First-principles data

DFT-r2SCAN run on titanium monoselenide (TiSe) (No. 194) finished: net moment = 0.00 μB per atom
DFT-r2SCAN run on ZnNi2O3 (P-3m1) finished: net moment = 0.00 μB per atom
r2SCAN+rVV10 run on AuCl (F-43m) finished: net moment = 0.00 μB per atom
DFT-PBEsol run on Sc3SiO (Pm-3m) finished: net moment = 0.00 μB per atom
DFT-r2SCAN run on TaAsP (C2/m) finished: net moment = 0.00 μB per atom
optB86b-vdW run on Mo₂SiSe₂S₄ (No. 156) finished: net moment = 0.00 μB per atom
HSE06+D3 run on β-copper(I) iodide (No. 164) finished: net moment = 0.00 μB per atom
DFT-r2SCAN run on copper(II) chloride (CuCl₂) (No. 58) finished: net moment = 0.00 μB per atom
DFT-r2SCAN run on ScRhGe (No. 62) finished: net moment = 0.00 μB per atom
DFT-r2SCAN run on Cs₂Se₂S (No. 31) finished: net moment = 0.00 μB per atom
r2SCAN+U run on Ni2(AsO4)F (Cc) finished: net moment = 0.00 μB per atom
HSEsol run on HgZnSi2As4 (P2221) finished: net moment = 0.00 μB per atom
DFT-r2SCAN run on Ag₂ZnO₂ (No. 15) finished: net moment = 0.00 μB per atom
r2SCAN+rVV10 run on gamma-SnF2 (P41212) finished: net moment = 0.00 μB per atom
DFT-r2SCAN run on ZnBe₄Te₅ (No. 160) finished: net moment = 0.00 μB per atom
DFT-r2SCAN run on SnN₂ (No. 187) finished: net moment = 0.00 μB per atom
r2SCANh run on BaBiSe₃ (No. 19) finished: net moment = 0.00 μB per atom
r2SCAN+rVV10 run on ordered Bi₂Te₁.₅S₁.₅ (No. 160) finished: net moment = 0.00 μB per atom
r2SCAN+rVV10 run on trifluoramine oxide (NOF₃) (No. 205) finished: net moment = 0.00 μB per atom
DFT-r2SCAN run on rock-salt zinc oxide finished: net moment = 0.00 μB per atom [lab value: ZnO (P63mc): saturation moment per atom 0.0045 μB (298 K, defect-induced, 480 nm sputtered oxygen-tuned film; thicker films diamagnetic, SQUID magnetometry)]
DFT-r2SCAN run on RhSnSbO₆ (No. 65) finished: net moment = 0.00 μB per atom
DFT-r2SCAN run on Sc₂AlC MAX phase finished: net moment = 0.00 μB per atom
DFT-r2SCAN run on HfGe (No. 63) finished: net moment = 0.00 μB per atom
DFT-HSE06 run on Ba2SrTeO6 (R-3) finished: net moment = 0.00 μB per atom